At the r²SCAN+rVV10 level, KTe₂ (Immm, No. 71) shows a mass per unit volume of 4.37 g/cc, a decomposition energy ΔE_d (compound minus competing phases) of 51 meV per atom, an E_coh of 2.63 eV atom⁻¹ and a DOS at the Fermi level of 0.28 per eV per atom.
According to r²SCAN+rVV10, TlIn₃Te₅ (R32, No. 155) has an average volume per atom of 36 Å3/atom.
According to DFT (r2SCAN), Ir₂WO₆ (P4₂/mnm, No. 136) has an average volume per atom of 11 Å3/atom.
At the r²SCAN+U level, CuMoO₄ (copper molybdate) (C2/m, No. 12) shows a formation energy per atom of -1.5 eV atom⁻¹. In experiments on CuMoO4 (P-1), the formation enthalpy is -225 kcal/mol (298 K).
According to Boltzmann transport in two models of scattering (r²SCAN's bands fitted to HSE06's, with spin-orbit coupling), SbS (P3̄m1, No. 164) has a two-signed Seebeck coefficient S (T = 300 K) of 0.0 μV K⁻¹.
At the DFT (r2SCAN) level, MgCo₂O₄ (magnesium cobaltite) (Fd3̄m, No. 227) (temperature: 300) shows a c-axis lattice thermal conductivity at 300 K from the Boltzmann transport equation with r2SCAN of 64.18 W/mK and a κ_lat/α_linear (r2SCAN, 300 K) of 14.23 MW/m.
According to DFT (r2SCAN), beta-aluminum titanate (temperature: 300, carriers: holes, doping: 19) has a hole mobility μ_h at 300 K along the second-highest-mobility axis (AMSET) of 50 cm²/(V s), a ratio of POP to total scattering rate for holes in the pristine crystal at T = 300 K of 97 %, a hole POP scattering rate at 300 K (undoped crystal) of 26.7 per ps, a hole drift mobility μ computed using AMSET at a carrier density of 10¹⁹ cm⁻³ and 300 K of 35 cm²/(V s), an AMSET electrical conductivity at 300 K for a hole concentration of 10¹⁹ cm⁻³ of 55 S/cm and a maximum p-type power factor along the best axis at 300 K from AMSET of 9.9 μW/(cm K²).
At the DD-RSH-CAM with spin-orbit coupling level, ZnGa₂GeN₄ (Pmn2₁, No. 31) shows an offset of the lowest direct gap above the band gap calculated with DD-RSH-CAM of 0.00 eV.
According to r²SCAN+U, Ni₄MoO₅ (I4/m, No. 87) has a compression modulus of 198 GPa.
At the r²SCANh level, Rb₂CdSiTe₂Se₂ (Fmm2, No. 42) shows an optical permittivity ε_opt of 4.94, a lowest Γ-point optical vibrational wavenumber of 40 cm-1 and a highest Γ-point phonon frequency including LO–TO splitting of 409 cm-1.
At the r²SCAN with independent particles and HSE06's gap, where absorption reaches 1 per μm level, LiMg₁₁HgAu₅Al₆O₂₄ (P1̄, No. 2) shows an absorption onset (α = 1 μm⁻¹) of 2.58 eV.
According to an independent-particle absorption spectrum (r²SCAN+rVV10, shifted to HSE06's gap), TcBr3 (Pmmn) has a calculated optical absorption edge minus bandgap of 0.03 eV, a Δn(589 nm) of 0.426 and a RI at 589 nm of 2.37.
At the Meep, on r²SCAN+D4 level, W2MoB3 (Cmcm) shows a WGP ER (λ = 248 nm) of 40.8 dB and a 248 nm transmittance as a wire-grid polarizer of 40 %.
At the r²SCAN+rVV10 level, BiO(IO₃) (bismuth oxyiodate) (Pca2₁, No. 29) shows a mass per unit volume of 7.52 g/cc, a decomposition energy ΔE_d (compound minus competing phases) of -45 meV per atom and an E_coh of 3.43 eV atom⁻¹.
According to hybrid DFT (HSE06), Cu₂HgTiSe₄ (I4̄2m, No. 121) has a calculated energy band gap of 1.0 eV.
According to hybrid DFT (HSE06), chalcopyrite CuBSe₂ (I4̄2d, No. 122) has a calculated min. direct gap of 2.38 eV, a calculated E_gap with SO coupling of 2.34 eV, a mass per unit volume of 5.68 g/cc and a decomposition energy ΔE_d (compound minus competing phases) of -8 meV per atom.